Relaxed structures from a DFT study of these cases:
- a Si vacancy with added 2 H near the interface of Si4O5N2 on Si(001)
- a Si vacancy near the interface of Si4O5N2 on Si(001)

They can include metastable forms and reference structures, such as a clean host or a free molecule. Learned potentials proposed many of the starting structures, and made any amorphous part.

A periodic cell (H8N22O54Si153, charge +1, net moment 1 μB), relaxed in HSE06:
237
Lattice="11.5491 0 0 0 11.5491 0 -0.5436 -0.5228 28.8671" pbc="T T T"
O 10.915 7.287 0.17
O 3.297 11.319 0.334
O 0.388 11.351 0.319
Si 10.297 11.419 0.513
Si 9.298 3.836 0.572
O 5.148 6.031 0.605
Si 4.936 11.249 0.626
Si 2.197 3.565 0.661
Si 4.569 7.539 0.67
Si 5.185 3.291 0.83
Si 9.471 7.446 1.002
Si 2.269 7.585 1.03
Si 1.841 11.35 1.126
Si 9.56 1.788 1.819
O 5.542 8.072 1.862
Si 5.463 5.241 2.043
Si 1.792 5.525 2.033
Si 9.549 9.578 1.963
Si 5.475 1.457 2.13
Si 1.838 1.828 2.232
Si 9.375 5.514 2.226
Si 5.524 9.665 2.292
Si 1.812 9.423 2.384
Si 7.574 1.717 3.251
Si 11.353 1.858 3.408
Si 7.384 5.604 3.412
Si 11.398 5.558 3.424
Si 7.611 9.652 3.384
Si 3.643 5.563 3.51
Si 11.332 9.454 3.514
Si 3.693 1.723 3.629
Si 3.68 9.569 3.743
Si 7.483 3.643 4.714
Si 7.489 7.61 4.694
Si 7.572 -0.065 4.807
Si 11.373 3.702 4.849
Si 11.346 7.496 4.806
Si 11.356 11.448 4.775
Si 3.692 3.685 4.909
Si 3.689 7.514 4.872
Si 3.632 11.45 5.052
Si 9.399 3.694 6.13
Si 9.394 7.529 6.121
Si 1.655 -0.113 6.247
Si 9.466 -0.106 6.176
Si 1.737 3.681 6.225
Si 5.638 3.669 6.202
Si 1.724 7.532 6.178
Si 5.634 7.555 6.175
Si 5.651 11.427 6.212
Si 9.443 1.798 7.541
Si 5.64 5.622 7.534
Si 9.4 5.614 7.504
Si 1.693 9.475 7.522
Si 5.608 9.481 7.537
Si 9.427 9.478 7.487
Si 1.711 1.782 7.602
Si 5.619 1.768 7.58
Si 1.732 5.625 7.563
Si 3.636 9.497 8.848
Si 3.671 1.756 8.902
Si 7.535 1.765 8.919
Si 11.342 1.785 8.933
Si 3.69 5.628 8.893
Si 7.528 5.621 8.923
Si 11.325 5.612 8.886
Si 7.527 9.491 8.894
Si 11.334 9.486 8.879
Si 3.678 3.678 10.244
Si 3.639 7.593 10.22
Si 7.523 7.574 10.248
Si 11.322 7.565 10.211
Si 3.646 -0.166 10.257
Si 7.52 -0.151 10.293
Si 11.34 -0.152 10.277
Si -0.187 3.694 10.276
Si 7.522 3.681 10.256
Si 1.73 -0.154 11.628
Si 5.557 -0.138 11.628
Si 1.762 3.648 11.616
Si 9.431 3.645 11.607
Si 5.597 3.68 11.604
Si 1.688 7.526 11.563
Si 9.441 7.609 11.613
Si 5.568 7.661 11.566
Si 9.437 -0.152 11.674
Si 9.482 5.618 12.828
Si 5.562 5.7 12.804
Si 1.713 5.59 12.924
Si 1.683 9.435 12.924
Si 1.73 1.745 13.041
Si 5.563 1.764 13.004
Si 9.432 1.766 13.047
Si 5.714 9.534 13.005
Si 9.434 9.494 13.069
H 2.933 9.343 13.734
Si 7.517 5.786 14.026
Si 3.69 5.631 14.212
Si -0.222 5.429 14.252
Si -0.195 1.697 14.428
Si 7.471 1.734 14.382
Si 3.666 1.797 14.409
Si -0.159 9.424 14.383
Si 7.545 9.662 14.516
H 3.936 10.241 15.216
Si 7.332 3.881 15.276
Si -0.123 7.365 15.513
Si 7.57 7.568 15.552
Si 3.576 3.797 15.717
Si -0.175 -0.239 15.804
Si 11.248 3.596 15.822
Si 3.764 -0.001 15.915
Si 7.622 0.014 16.073
Si 3.766 6.984 16.117
Si 9.048 3.875 16.771
Si 5.596 4.428 16.786
Si 9.5 7.085 16.79
Si 1.736 0.193 17.047
H 1.687 1.694 17.022
Si 1.602 6.826 17.003
Si 5.913 6.802 16.991
Si 1.662 4.314 17.071
Si 5.597 0.005 17.366
N 9.301 5.439 17.431
Si 9.694 -0.031 17.48
O 8.284 2.787 17.802
O 5.373 10.136 18.224
O 6.009 3.958 18.326
O 1.375 7.844 18.258
N 9.764 7.648 18.417
O 10.253 1.124 18.532
N 5.664 1.369 18.482
O 1.984 3.685 18.549
O 6.364 6.948 18.535
O 9.473 10.24 18.451
Si 6.894 2.626 18.646
Si 9.714 6.025 18.97
Si 1.852 -0.041 19.386
Si 9.396 8.956 19.43
O 11.154 5.482 19.469
N 3.568 -0.088 19.625
O 3.428 8.682 19.554
Si 4.437 9.959 19.566
Si 1.825 8.386 19.716
Si 4.543 1.334 19.832
Si 7.182 7.078 19.942
Si 10.871 1.322 20.045
N 1.048 1.493 19.965
Si 1.925 3.04 20.049
N 7.814 8.689 20.036
O 7.391 2.365 20.149
N 1.206 9.998 20.071
N 8.514 5.938 20.154
N 3.483 2.534 20.594
O 1.383 7.112 20.698
O 7.549 -0.277 20.83
Si 0.459 5.72 20.838
O 10.397 9.031 20.751
O 5.419 9.716 20.821
O 10.613 -0.014 20.9
O 10.145 2.489 20.907
O 1.331 4.308 20.966
H 6.15 6.854 20.954
Si 7.02 9.765 21.095
Si -0.087 10.198 21.195
Si 7.043 1.21 21.265
N 5.365 1.176 21.375
Si 9.036 5.658 21.767
N 10.768 5.89 22.046
H 2.9 0.534 22.102
Si 3.876 1.626 22.105
O 8.653 4.163 22.234
Si 9.264 2.675 22.283
O 7.998 1.671 22.478
O 8.097 6.713 22.556
O 7.316 9.279 22.618
O 0.546 10.384 22.679
Si 7.226 7.825 23.334
O 5.641 7.439 23.374
O 10.186 2.439 23.573
O 3.947 2.06 23.669
Si 10.968 6.176 23.741
H 1.225 4.704 23.765
O 10.808 7.754 24.096
Si 1.014 10.897 24.178
N 0.86 5.462 24.323
O 3.233 8.088 24.346
O 2.515 -0.05 24.373
H 7.09 4.369 24.357
O 9.636 5.551 24.445
O 0.055 0.553 24.64
Si 4.712 7.514 24.7
Si 3.584 1.047 24.935
N 7.83 7.755 24.931
Si 10.489 1.666 24.958
N 0.887 9.488 25.132
N 7.116 4.957 25.176
Si 8.384 6.096 25.324
O 4.912 0.27 25.43
O 4.615 6.029 25.377
Si 10.915 8.763 25.369
O 9.792 9.914 25.463
O 9.211 0.918 25.61
Si 2.203 8.499 25.55
N 5.377 8.62 25.836
O 11.001 2.784 25.991
Si 1.35 5.549 25.977
Si 7.056 8.836 26.05
N 7.27 10.557 26.039
O 3.039 1.959 26.15
Si 5.742 5.148 26.175
O 1.809 7.076 26.218
Si 8.899 11.019 26.261
O 2.479 4.473 26.398
Si 5.925 -0.081 26.665
O 10.9 7.918 26.739
O 2.961 9.371 26.664
N 5.101 3.68 26.804
N 8.88 6.169 26.942
Si 3.407 3.298 27.023
N 0.004 5.255 27.015
Si 4.453 9.1 27.187
O 6.472 1.299 27.312
Si -0.4 3.618 27.359
O 6.306 6.034 27.424
Si 10.466 6.515 27.434
O 7.455 8.383 27.561
Si 6.072 2.754 27.937
Si 7.635 6.8 27.947
N 5.093 10.539 27.89
O 9.219 11.022 27.853
O 0.713 2.842 28.219
O 4.374 7.899 28.246
O 9.88 3.596 28.323
O 7.425 3.431 28.498
H 1.209 7.298 28.54
N 3.186 3.001 28.735

A periodic cell (H8N22O54Si153, charge +2), relaxed in HSE06:
237
Lattice="11.5491 0 0 0 11.5491 0 -0.5436 -0.5228 28.8671" pbc="T T T"
O 10.912 7.282 0.167
O 3.298 11.329 0.345
O 0.386 11.358 0.327
Si 10.295 11.421 0.506
Si 9.294 3.837 0.565
O 5.147 6.032 0.613
Si 4.938 11.25 0.619
Si 2.195 3.564 0.656
Si 4.569 7.54 0.672
Si 5.182 3.289 0.822
Si 9.468 7.446 0.991
Si 2.266 7.586 1.026
Si 1.84 11.356 1.127
Si 9.558 1.792 1.817
O 5.531 8.071 1.878
Si 5.462 5.236 2.042
Si 1.791 5.526 2.033
Si 9.549 9.578 1.956
Si 5.478 1.46 2.131
Si 1.837 1.835 2.237
Si 9.372 5.516 2.222
Si 5.522 9.668 2.289
Si 1.81 9.424 2.382
Si 7.578 1.724 3.252
Si 11.347 1.865 3.407
Si 7.386 5.608 3.412
Si 11.392 5.561 3.422
Si 7.612 9.659 3.378
Si 3.641 5.566 3.51
Si 11.328 9.461 3.509
Si 3.696 1.728 3.628
Si 3.678 9.577 3.74
Si 7.488 3.651 4.724
Si 7.49 7.618 4.688
Si 7.575 -0.059 4.805
Si 11.347 7.502 4.801
Si 11.354 11.455 4.774
Si 3.693 3.689 4.91
Si 11.37 3.707 4.857
Si 3.691 7.521 4.865
Si 3.632 11.456 5.05
Si 9.396 7.541 6.118
Si 1.654 -0.102 6.241
Si 9.467 -0.095 6.18
Si 1.737 3.689 6.225
Si 5.64 3.677 6.204
Si 9.402 3.706 6.152
Si 1.726 7.539 6.169
Si 5.636 7.561 6.167
Si 5.654 11.435 6.205
Si 5.64 5.634 7.531
Si 9.407 5.644 7.522
Si 1.696 9.482 7.507
Si 5.614 9.489 7.525
Si 9.433 9.487 7.491
Si 1.714 1.789 7.599
Si 5.617 1.772 7.578
Si 9.443 1.794 7.565
Si 1.74 5.637 7.56
Si 3.64 9.507 8.825
Si 3.671 1.779 8.9
Si 7.521 1.786 8.931
Si 11.357 1.81 8.941
Si 3.693 5.633 8.892
Si 7.52 5.628 8.926
Si 11.343 5.62 8.893
Si 7.524 9.499 8.892
Si 11.351 9.496 8.879
Si 3.651 -0.162 10.229
Si 3.652 7.616 10.2
Si 7.543 7.59 10.248
Si 11.333 7.589 10.224
Si 7.539 -0.153 10.296
Si 11.338 -0.151 10.278
Si -0.184 3.712 10.289
Si 3.681 3.693 10.254
Si 7.518 3.7 10.269
Si 1.767 -0.074 11.638
Si 5.535 -0.06 11.626
Si 1.766 3.684 11.621
Si 5.595 3.719 11.615
Si 9.43 3.653 11.607
Si 1.738 7.497 11.587
Si 5.559 7.634 11.573
Si 9.452 7.591 11.622
Si 9.448 -0.141 11.686
Si 1.375 9.479 12.746
Si 9.476 5.608 12.847
Si 5.962 9.574 12.848
Si 5.535 5.707 12.868
Si 5.569 1.822 13.031
Si 9.44 1.777 13.05
Si 1.742 5.588 12.983
Si 9.426 9.486 13.042
Si 1.736 1.807 13.072
Si 7.514 5.781 14.046
Si -0.226 5.425 14.258
Si 3.685 5.717 14.318
Si -0.196 1.719 14.436
Si 7.489 1.736 14.38
Si 3.671 1.912 14.433
Si -0.19 9.404 14.458
Si 7.56 9.633 14.584
H 3.908 10.451 14.904
Si 7.329 3.865 15.292
H 3.646 8.724 15.478
Si -0.123 7.327 15.555
Si 7.508 7.526 15.607
Si -0.173 -0.213 15.807
Si 3.766 0.064 15.836
Si -0.278 3.604 15.848
Si 3.595 3.868 15.755
Si 3.714 7.347 16.026
Si 7.628 0.027 16.078
Si 9.058 3.86 16.767
Si 5.633 4.429 16.812
Si 9.474 7.075 16.797
Si 1.755 0.167 17.034
H 1.692 1.667 17.013
Si 1.644 6.818 17.009
Si 5.794 6.762 17.006
Si 1.671 4.346 17.097
Si 5.583 -0.009 17.341
N 9.294 5.424 17.428
Si 9.695 -0.041 17.493
O 8.293 2.745 17.769
O 5.344 10.121 18.178
O 6.043 3.937 18.349
O 1.344 7.83 18.262
N 9.758 7.633 18.415
O 9.469 10.219 18.437
O 10.257 1.111 18.533
N 5.658 1.349 18.456
O 6.315 6.956 18.537
Si 6.908 2.592 18.632
O 1.982 3.663 18.551
Si 9.707 6.01 18.971
Si 1.853 -0.059 19.387
Si 9.388 8.937 19.431
O 11.145 5.463 19.468
O 3.416 8.669 19.534
Si 4.429 9.94 19.541
N 3.569 -0.1 19.605
Si 1.814 8.369 19.711
Si 4.544 1.321 19.821
Si 7.158 7.061 19.926
N 1.05 1.471 19.956
Si 1.925 3.025 20.05
N 7.807 8.67 20.026
Si 10.874 1.31 20.051
O 7.42 2.311 20.123
N 8.499 5.925 20.146
N 1.202 9.987 20.068
N 3.483 2.515 20.589
O 1.377 7.096 20.699
O 10.392 9.02 20.747
O 7.556 -0.304 20.827
Si 0.452 5.704 20.836
O 5.417 9.704 20.788
O 10.606 -0.027 20.898
O 10.154 2.48 20.907
O 1.325 4.29 20.965
H 6.147 6.841 20.961
Si 7.014 9.743 21.084
Si -0.092 10.186 21.195
Si 7.054 1.183 21.257
N 5.374 1.165 21.357
Si 9.025 5.645 21.759
N 10.758 5.878 22.042
H 2.921 0.505 22.095
Si 3.886 1.607 22.097
O 8.645 4.149 22.225
Si 9.264 2.665 22.28
O 8.002 1.654 22.471
O 8.09 6.694 22.56
O 7.299 9.26 22.61
O 0.542 10.373 22.677
Si 7.215 7.808 23.329
O 5.631 7.424 23.375
O 10.184 2.436 23.573
O 3.951 2.045 23.66
Si 10.961 6.168 23.736
H 1.232 4.709 23.759
O 10.799 7.747 24.093
Si 1.009 10.888 24.175
N 0.855 5.459 24.32
O 2.511 -0.058 24.37
H 7.077 4.366 24.356
O 9.634 5.541 24.447
O 3.225 8.084 24.35
O 0.05 0.544 24.636
Si 4.704 7.507 24.699
Si 3.58 1.038 24.927
N 7.822 7.747 24.927
Si 10.488 1.66 24.954
N 0.882 9.482 25.134
N 7.11 4.95 25.178
Si 8.379 6.088 25.319
O 4.909 0.263 25.429
O 4.605 6.025 25.384
Si 10.909 8.755 25.364
O 9.786 9.906 25.463
O 9.209 0.915 25.609
Si 2.196 8.493 25.554
N 5.372 8.615 25.835
O 11.001 2.773 25.992
Si 1.345 5.545 25.972
Si 7.053 8.831 26.044
N 7.268 10.552 26.038
O 3.038 1.952 26.143
Si 5.736 5.146 26.174
O 1.805 7.07 26.226
Si 8.896 11.015 26.255
O 2.471 4.466 26.399
Si 5.925 -0.084 26.659
O 10.893 7.913 26.737
O 2.954 9.363 26.673
N 5.096 3.676 26.803
N 8.873 6.162 26.941
Si 3.402 3.292 27.014
N 0 5.25 27.015
Si 4.45 9.097 27.183
O 6.472 1.295 27.312
Si -0.404 3.613 27.354
O 6.298 6.028 27.429
Si 10.46 6.509 27.428
O 7.45 8.38 27.559
Si 6.069 2.75 27.928
Si 7.628 6.797 27.939
N 5.09 10.539 27.889
O 9.217 11.022 27.851
O 0.702 2.838 28.227
O 9.874 3.592 28.32
O 4.38 7.908 28.259
O 7.415 3.429 28.505
H 1.202 7.298 28.538
N 3.182 2.997 28.733

A periodic cell (H8N22O54Si153), relaxed in HSE06:
237
Lattice="11.5491 0 0 0 11.5491 0 -0.5436 -0.5228 28.8671" pbc="T T T"
O 10.912 7.287 0.16
O 3.297 11.322 0.333
O 0.388 11.353 0.315
Si 10.297 11.419 0.509
Si 9.297 3.833 0.567
O 5.148 6.032 0.606
Si 4.937 11.249 0.625
Si 2.195 3.566 0.66
Si 4.569 7.539 0.671
Si 5.183 3.292 0.829
Si 9.469 7.448 0.995
Si 2.27 7.587 1.032
Si 1.841 11.353 1.126
Si 9.56 1.787 1.816
O 5.545 8.075 1.858
Si 5.464 5.241 2.045
Si 1.792 5.526 2.034
Si 9.55 9.579 1.96
Si 5.476 1.459 2.13
Si 1.837 1.83 2.233
Si 9.375 5.516 2.219
Si 5.526 9.667 2.294
Si 1.812 9.426 2.385
Si 7.578 1.718 3.253
Si 11.349 1.86 3.408
Si 7.389 5.606 3.412
Si 11.395 5.561 3.423
Si 7.614 9.654 3.386
Si 3.644 5.563 3.512
Si 11.331 9.458 3.516
Si 3.694 1.725 3.631
Si 3.681 9.571 3.744
Si 7.492 3.646 4.718
Si 7.494 7.612 4.697
Si 7.578 -0.063 4.811
Si 11.367 3.706 4.848
Si 11.346 7.499 4.807
Si 11.354 11.452 4.779
Si 3.694 3.686 4.913
Si 3.691 7.516 4.874
Si 3.634 11.453 5.055
Si 9.403 3.701 6.147
Si 9.398 7.535 6.13
Si 1.655 -0.109 6.248
Si 9.469 -0.099 6.188
Si 1.731 3.684 6.219
Si 5.647 3.672 6.199
Si 1.724 7.535 6.178
Si 5.638 7.557 6.175
Si 5.656 11.43 6.214
Si 5.65 5.623 7.533
Si 9.408 5.628 7.525
Si 1.697 9.477 7.522
Si 5.614 9.484 7.539
Si 9.435 9.483 7.5
Si 1.705 1.791 7.599
Si 5.627 1.775 7.58
Si 9.445 1.802 7.562
Si 1.729 5.624 7.559
Si 3.641 9.5 8.847
Si 3.671 1.778 8.884
Si 7.531 1.769 8.941
Si 3.691 5.618 8.874
Si 7.529 5.633 8.938
Si 11.339 5.629 8.91
Si 7.53 9.494 8.903
Si 11.346 9.49 8.893
Si 11.35 1.79 8.952
Si 3.646 -0.137 10.226
Si 3.678 3.685 10.246
Si 3.646 7.573 10.193
Si -0.192 -0.156 10.297
Si 7.52 -0.157 10.312
Si -0.182 3.706 10.291
Si 7.518 3.693 10.274
Si 7.529 7.587 10.269
Si 11.352 7.587 10.251
Si 1.77 -0.154 11.643
Si 5.531 -0.13 11.622
Si 9.432 3.649 11.618
Si 1.768 3.673 11.628
Si 5.589 3.702 11.62
Si 1.746 7.551 11.599
Si 9.454 7.607 11.632
Si 5.548 7.652 11.561
Si 9.448 -0.164 11.684
Si 5.525 5.713 12.843
Si 9.475 5.616 12.851
Si 1.745 1.764 13.042
Si 5.557 1.776 13.004
Si 9.44 1.757 13.047
Si 1.752 5.608 12.954
Si 1.972 9.459 12.952
Si 5.418 9.529 12.992
Si 9.442 9.489 13.084
Si 7.501 5.773 14.043
Si -0.211 5.439 14.251
Si 3.686 5.734 14.311
Si -0.183 1.7 14.427
Si 7.476 1.718 14.368
Si 3.668 1.905 14.419
Si -0.021 9.405 14.366
Si 7.417 9.614 14.497
H 3.873 10.44 15.081
Si 7.327 3.847 15.284
Si -0.103 7.361 15.534
Si 7.494 7.541 15.592
H 3.653 8.749 15.606
Si 3.595 3.869 15.737
Si -0.155 -0.255 15.786
Si -0.272 3.599 15.826
Si 3.752 0.116 15.904
Si 7.602 -0.019 16.044
Si 3.718 7.339 16.051
Si 9.065 3.864 16.752
Si 5.633 4.42 16.803
Si 9.479 7.093 16.762
Si 1.726 0.226 17.048
Si 5.8 6.746 16.997
Si 1.639 6.805 17.003
H 1.613 1.719 17.066
Si 1.67 4.343 17.083
Si 5.59 0.013 17.35
N 9.301 5.437 17.407
Si 9.695 -0.052 17.456
O 8.312 2.773 17.799
O 5.351 10.141 18.2
O 1.344 7.818 18.271
O 6.04 3.942 18.355
N 9.755 7.643 18.4
O 9.466 10.233 18.444
O 10.262 1.099 18.519
N 5.68 1.357 18.49
O 6.313 6.948 18.54
Si 6.92 2.611 18.642
O 1.982 3.676 18.558
Si 9.708 6.021 18.945
Si 1.852 -0.043 19.38
Si 9.388 8.944 19.415
O 11.142 5.476 19.468
O 3.416 8.681 19.548
Si 4.428 9.954 19.547
N 3.567 -0.088 19.629
Si 1.814 8.375 19.705
Si 4.549 1.331 19.827
Si 7.161 7.067 19.912
Si 10.87 1.31 20.032
N 1.046 1.485 19.974
Si 1.922 3.035 20.047
N 7.808 8.676 20.024
O 7.42 2.335 20.146
N 8.507 5.934 20.136
N 1.202 9.995 20.066
N 3.481 2.527 20.598
O 1.377 7.108 20.71
O 10.389 9.023 20.742
O 7.552 -0.295 20.839
Si 0.453 5.716 20.828
O 5.415 9.71 20.801
O 10.605 -0.02 20.9
O 10.146 2.478 20.898
O 1.324 4.303 20.972
H 6.166 6.848 20.963
Si 7.014 9.748 21.078
Si -0.095 10.191 21.18
Si 7.05 1.194 21.261
N 5.371 1.176 21.375
Si 9.029 5.648 21.741
N 10.759 5.882 22.039
H 2.913 0.517 22.106
Si 3.878 1.618 22.098
O 8.652 4.154 22.224
Si 9.263 2.666 22.268
O 8.001 1.659 22.48
O 8.098 6.688 22.567
O 7.301 9.259 22.607
O 0.536 10.373 22.674
Si 7.219 7.807 23.32
O 5.633 7.421 23.373
O 10.184 2.436 23.566
O 3.941 2.054 23.666
H 1.26 4.744 23.734
Si 10.959 6.169 23.728
O 10.795 7.749 24.085
Si 1.006 10.888 24.165
H 7.08 4.371 24.349
N 0.855 5.463 24.316
O 3.227 8.081 24.346
O 2.507 -0.057 24.374
O 9.641 5.542 24.457
O 0.049 0.543 24.634
Si 4.707 7.507 24.697
Si 3.577 1.041 24.927
Si 10.486 1.661 24.947
N 7.822 7.748 24.923
N 0.882 9.481 25.127
N 7.112 4.952 25.174
Si 8.38 6.092 25.316
O 4.906 0.263 25.426
O 4.609 6.025 25.381
Si 10.908 8.756 25.356
Si 2.196 8.493 25.549
O 9.786 9.907 25.458
O 9.209 0.915 25.605
N 5.372 8.617 25.831
O 11.002 2.773 25.987
Si 1.344 5.544 25.968
Si 7.052 8.832 26.039
N 7.267 10.554 26.034
O 3.038 1.952 26.148
Si 5.739 5.144 26.173
O 1.808 7.07 26.221
Si 8.896 11.015 26.255
O 2.473 4.466 26.391
Si 5.92 -0.085 26.659
O 10.895 7.91 26.727
O 2.955 9.365 26.662
N 5.096 3.677 26.801
N 8.873 6.166 26.938
Si 3.402 3.293 27.019
N -0.002 5.249 27.008
Si 4.449 9.097 27.183
O 6.466 1.296 27.307
Si -0.402 3.611 27.352
O 6.302 6.03 27.423
Si 10.46 6.51 27.425
O 7.45 8.381 27.552
O 9.219 11.018 27.847
Si 6.068 2.75 27.934
Si 7.631 6.799 27.942
N 5.09 10.536 27.886
O 0.711 2.841 28.218
O 4.374 7.898 28.244
O 9.876 3.587 28.313
O 7.422 3.426 28.493
H 1.21 7.295 28.541
N 3.184 3.001 28.733

A periodic cell (H8N22O54Si153, charge -1, net moment 1 μB), relaxed in HSE06:
237
Lattice="11.5491 0 0 0 11.5491 0 -0.5436 -0.5228 28.8671" pbc="T T T"
O 10.916 7.284 0.158
O 3.293 11.323 0.334
O 0.388 11.358 0.322
Si 10.296 11.421 0.52
Si 9.303 3.832 0.573
O 5.137 6.033 0.608
Si 4.934 11.249 0.628
Si 2.197 3.566 0.662
Si 4.565 7.543 0.672
Si 5.182 3.291 0.833
Si 9.476 7.448 0.999
Si 2.267 7.592 1.041
Si 1.84 11.357 1.135
Si 9.561 1.791 1.831
O 5.548 8.08 1.853
Si 5.459 5.243 2.049
Si 1.793 5.527 2.041
Si 9.551 9.579 1.971
Si 5.472 1.46 2.135
Si 1.837 1.835 2.243
Si 9.377 5.516 2.226
Si 5.523 9.669 2.298
Si 1.81 9.431 2.396
Si 7.571 1.724 3.266
Si 11.351 1.869 3.427
Si 7.384 5.61 3.417
Si 11.397 5.564 3.437
Si 7.609 9.658 3.395
Si 3.643 5.567 3.522
Si 11.33 9.464 3.53
Si 3.692 1.73 3.643
Si 3.681 9.575 3.753
Si 7.478 3.655 4.731
Si 7.486 7.615 4.708
Si 7.57 -0.058 4.823
Si 11.343 7.504 4.822
Si 11.351 11.458 4.798
Si 3.69 3.693 4.928
Si 11.367 3.715 4.874
Si 3.688 7.521 4.886
Si 3.631 -0.092 5.066
Si 9.391 7.543 6.141
Si 5.648 -0.114 6.232
Si 9.459 -0.092 6.202
Si 1.737 3.696 6.25
Si 5.635 3.684 6.226
Si 9.388 3.713 6.158
Si 1.723 7.544 6.196
Si 5.631 7.566 6.194
Si 1.655 -0.102 6.267
Si 9.382 5.638 7.539
Si 1.695 9.485 7.544
Si 9.416 9.489 7.515
Si 1.712 1.795 7.626
Si 5.615 1.78 7.602
Si 9.428 1.816 7.569
Si 1.735 5.643 7.591
Si 5.636 5.638 7.563
Si 5.603 9.492 7.563
Si 3.671 1.768 8.933
Si 11.32 5.625 8.906
Si 3.691 5.66 8.933
Si 3.634 9.51 8.882
Si 7.517 9.504 8.93
Si 11.332 9.495 8.897
Si 7.521 1.779 8.956
Si 11.337 1.802 8.952
Si 7.51 5.668 8.973
Si 11.308 7.574 10.235
Si 3.661 -0.153 10.295
Si 7.497 -0.14 10.332
Si 11.338 -0.139 10.289
Si -0.183 3.709 10.303
Si 3.681 3.699 10.267
Si 7.51 3.711 10.28
Si 3.654 7.622 10.281
Si 7.455 7.618 10.33
Si 1.726 -0.138 11.642
Si 1.77 3.667 11.647
Si 5.593 3.75 11.637
Si 9.427 3.654 11.623
Si 1.676 7.535 11.584
Si 9.42 7.618 11.629
Si 9.435 -0.158 11.684
Si 5.558 -0.139 11.697
Si 5.522 7.817 11.72
Si 9.459 5.625 12.847
Si 5.516 5.775 12.843
Si 1.641 9.453 12.933
Si 5.564 1.812 12.998
Si 9.448 1.759 13.05
Si 1.74 5.607 12.96
Si 1.771 1.756 13.064
Si 9.398 9.493 13.09
Si 5.434 9.699 13.314
H 2.889 9.404 13.744
Si 7.491 5.792 14.048
Si -0.227 5.431 14.245
Si 3.683 5.716 14.313
Si -0.171 1.688 14.427
Si 7.485 1.721 14.367
Si 3.709 1.801 14.45
Si -0.195 9.411 14.389
Si 7.503 9.654 14.515
Si 7.33 3.855 15.268
Si -0.123 7.35 15.528
Si 3.927 -0.237 15.606
Si 7.507 7.564 15.595
H 3.679 8.786 15.615
Si 3.604 3.82 15.717
Si -0.113 -0.252 15.806
Si -0.273 3.588 15.816
Si 3.724 7.353 16.037
Si 7.657 -0.009 16.057
Si 9.064 3.853 16.736
Si 5.63 4.414 16.786
Si 9.476 7.07 16.761
Si 1.921 0.084 16.903
H 1.898 1.591 16.924
Si 1.684 4.329 17.046
Si 5.803 6.744 16.983
Si 1.647 6.796 16.969
Si 5.586 -0.032 17.267
Si 9.723 -0.05 17.448
N 9.297 5.416 17.414
O 8.305 2.749 17.763
O 5.369 10.119 18.182
O 6.038 3.919 18.335
O 1.346 7.784 18.258
N 5.668 1.324 18.435
N 9.767 7.623 18.4
O 9.5 10.226 18.439
O 10.252 1.106 18.523
O 1.993 3.674 18.529
O 6.316 6.928 18.535
Si 6.909 2.575 18.594
Si 9.715 6.004 18.941
Si 1.877 -0.078 19.282
Si 9.409 8.935 19.401
O 11.144 5.45 19.466
O 3.428 8.657 19.531
Si 4.444 9.932 19.518
N 3.578 -0.117 19.616
Si 1.825 8.353 19.679
Si 4.558 1.302 19.783
N 1.069 1.457 19.896
Si 7.173 7.056 19.896
Si 10.896 1.299 20.011
Si 1.937 3.011 20.004
N 7.827 8.662 20.011
N 1.211 9.977 20.02
O 7.425 2.302 20.098
N 8.515 5.923 20.136
N 3.493 2.504 20.565
O 1.389 7.087 20.698
O 10.403 9.019 20.737
O 7.568 -0.317 20.827
Si 0.469 5.692 20.814
O 5.425 9.684 20.783
O 10.639 -0.02 20.898
O 10.185 2.469 20.895
O 1.336 4.274 20.95
H 6.187 6.847 20.961
Si 7.022 9.729 21.057
Si 7.06 1.176 21.224
Si -0.066 10.183 21.15
N 5.383 1.155 21.341
Si 9.04 5.634 21.733
N 10.773 5.865 22.035
H 2.92 0.499 22.086
Si 3.89 1.596 22.06
Si 9.279 2.649 22.249
O 8.668 4.139 22.215
O 8.012 1.647 22.444
O 8.111 6.664 22.578
O 7.308 9.241 22.592
O 0.569 10.356 22.651
Si 7.229 7.794 23.31
O 5.642 7.406 23.375
O 3.958 2.035 23.635
O 10.181 2.422 23.564
H 1.294 4.764 23.721
Si 10.966 6.158 23.721
O 10.797 7.74 24.082
Si 1.019 10.876 24.143
N 0.861 5.455 24.317
O 3.235 8.069 24.344
O 2.516 -0.064 24.367
H 7.085 4.37 24.35
O 9.655 5.533 24.463
O 0.053 0.527 24.616
Si 4.716 7.499 24.696
Si 3.59 1.039 24.904
Si 10.495 1.648 24.939
N 7.827 7.744 24.918
N 0.888 9.472 25.114
N 7.12 4.947 25.177
Si 8.389 6.088 25.313
O 4.914 0.261 25.421
O 4.617 6.019 25.386
Si 10.915 8.747 25.351
Si 2.201 8.486 25.543
O 9.792 9.897 25.468
O 9.221 0.904 25.608
N 5.377 8.613 25.829
O 11.012 2.757 25.984
Si 1.349 5.539 25.968
Si 7.057 8.827 26.035
N 7.272 10.55 26.036
O 3.051 1.956 26.124
Si 5.749 5.139 26.178
O 1.816 7.064 26.221
Si 8.902 11.007 26.262
O 2.479 4.463 26.392
Si 5.923 -0.089 26.659
O 10.906 7.902 26.724
O 2.959 9.363 26.654
N 5.104 3.673 26.804
N 8.878 6.165 26.937
Si 3.409 3.287 27.014
N 0.001 5.241 27.004
Si 4.451 9.094 27.181
O 6.467 1.291 27.311
Si -0.4 3.602 27.348
O 6.309 6.024 27.429
Si 10.466 6.505 27.424
O 7.454 8.377 27.549
Si 6.07 2.745 27.941
Si 7.639 6.797 27.944
N 5.088 10.534 27.886
O 9.219 11.015 27.855
O 0.712 2.837 28.22
O 4.368 7.891 28.238
O 9.875 3.58 28.307
O 7.425 3.42 28.5
H 1.209 7.301 28.55
N 3.185 2.993 28.727
